Computed values

[r²SCAN and r²SCAN+rVV10] Sr2Hf3S8 (space group C2/m): static dielectric constant = 17
[r2SCAN meta-GGA] SrNiC2 (space group Amm2): static dielectric constant = 16
[r2SCAN meta-GGA] Ge3O4 (space group Pbam): static dielectric constant = 14
[r²SCAN and r²SCAN+rVV10] HgCd2Te3 (space group Cc): static dielectric constant = 14